the gas-phase reaction BH2(OMe) → BH3 + HCHO by transition-state theory on ωB97M(2)//ωB97M-V (remark: not checked against measurements; the saddle lies below the separated products) -> log10[k∞(200 °C)/s⁻¹] -12.6, log10[k∞(300 °C)/s⁻¹] -7.9, log10[k∞(400 °C)/s⁻¹] -4.6
amorphous In-Ga-Zn oxide (In:Ga:Zn = 3:1:1), In atom (bonded to 5 O at 2.12 to 2.26 Å), defect-free, quenched sample 3 by HSE06 on r2SCAN geometries (remark: such values missed their lab check, which had only other elements; a learned potential made the glass) -> C_Q(¹¹⁵In) 173 MHz
(2×2)-O/Ru(0001) (0.25 ML, hcp hollow), Cl atom (in Cl4Mo; bonded to Mo) of reacted MoCl5 (split into Cl4Mo (on Ru) and Cl (on Ru)), adsorbate coverage of 0.99 per nm² by r2SCAN ΔSCF on r2SCAN+rVV10 geometries (remark: its lab check passed, but had no case like this; other products may be lower) -> Cl 2p3/2 XPS peak position on a Fermi-referenced binding-energy scale calibrated with one measured line 197.33 eV
InP(001) 2×2 surface under H coverage, neutral Sb atom on P's site, 1 H atom per dimer, A_cell = 1.39 nm² by rev-vdW-DF2//r2SCAN+rVV10 (remark: r2SCAN+rVV10 missed its lab check) -> segregation energy from the ninth atomic layer to the top atomic layer (a covered site) (negative if favourable) -0.01 eV, segregation energy from the ninth atomic layer to the top atomic layer (a threefold site next to one anion) (negative if favourable) -0.71 eV, segregation energy from the ninth atomic layer to the third atomic layer (negative if favourable) -0.45 eV, segregation energy from the ninth atomic layer to the fifth atomic layer (negative if favourable) -0.04 eV, segregation energy from the ninth atomic layer to the seventh atomic layer (negative if favourable) -0.09 eV
(314̄2) twin interface in Hf (hcp) by RPBE (remark: the same calculation in r2SCAN missed its lab check; may depend on the cell's size; the boundary is a wide layer) -> grain-boundary energy, γGB 0.861 J m⁻²
TiO₂ in the rutile structure with Mg on 1 of the Ti sites and 1 O site left vacant in 16 formula units, stress-free Cm structure, most stable atomic arrangement found, ideal rutile cell setting (a ≤ b) by DFT-PBEsol (remark: not checked against measurements) -> a-axis length 4.602 Å, cell parameter along the b axis 4.602 Å, cell parameter along the c axis 2.953 Å, V/Z 31.27 Å^3, largest departure of a unit-cell angle from 90° 0.9 deg
zinc-blende InP (No. 216), O_P center, q = -1, defect density 1×10²⁰ cm⁻³, without phonon-carrier scattering by r2SCAN + T-matrix and Boltzmann transport (remark: this method missed its lab check on dopants that give free carriers; the defect's scattering is probably a little low) -> average inverse relaxation time for phonon-defect scattering at 0.5 THz (force-constant change ΔK only) 0.094 ns⁻¹, average inverse relaxation time for phonon-defect scattering at 1 THz (force-constant change ΔK only) 2.7 ns⁻¹, average inverse relaxation time for phonon-defect scattering at 1.5 THz (force-constant change ΔK only) 66 ns⁻¹, average inverse relaxation time for phonon-defect scattering at 2 THz (force-constant change ΔK only) 63 ns⁻¹, average inverse relaxation time for phonon-defect scattering at 3 THz (force-constant change ΔK only) 43 ns⁻¹
a-SiO₂ with 4.1 OH/nm², etch step (*O)3Si(OH) + HF(g) + H2O(g) → (*O)2SiF(OH) + *OH + H2O(g) (HF breaking the Si-O back bond, with H2O as the proton's relay), at one SiO₄ unit with initial-state Si–O distances of 1.59, 1.61, 1.64 and 1.65 Å, lateral cell area 1.45 nm² by r2SCAN+rVV10 (remark: one patch of a glass that a learned potential made; one site of one small amorphous model; the surface is metastable, as it has a lower form) -> lower bound on the magnitude of the transition-state imaginary frequency 149 cm-1
4H-SiC, Oᵢ–B_Si pair, 4H polytype, charge 0, spin 1/2, on the hexagonal site of Si, about C1 symmetry, nucleus: Si with 4 C at 1.86 to 1.91 Å, 1.86 Å from the atom with the most spin by DD-PBE0 on HSE06 geometries (remark: the isotropic part lacks core polarization) -> isotropic ²⁹Si hyperfine parameter A_iso 21.0 MHz, ²⁹Si anisotropic HFCC A_aniso (A∥ = A_iso + 2A_aniso) 0.60 MHz
NiAl(501) surface (No. 221), miscut from aluminum-terminated (100), not reconstructed, second most favorable edge in PBEsol at the middle of the chemical potential range, most undercoordinated atom Al with 6 neighbors, 0.5 Al atoms per period above the bulk-plus-terrace count by DFT-PBEsol (remark: not checked against measurements; may include a rearrangement that the flat terrace's cell can't make) -> γ_surf (chemical potentials midway between the pure elements' limits) 2.34 J m⁻²
interstitial chlorine in amorphous InGaZnO₄, EF = E_CBM, μ = ½E(Cl₂) by hybrid DFT (HSE06) (remark: a learned potential made the glass; not checked against measurements) -> site-to-site standard deviation of the formation energy in charge state -1 0.48 eV
tin in place of indium plus added hydrogen close to where amorphous Al₂O₃ meets the (001) surface of bixbyite-phase In₂O₃, site in bixbyite In₂O₃, depth 3.7 Å, origin at interface 1 by hybrid DFT (HSE06) (remark: one site in one model; not checked against measurements) -> ΔE_pass (vs. molecular H₂, EF at bixbyite In₂O₃ midgap, negative if exothermic) -1.00 eV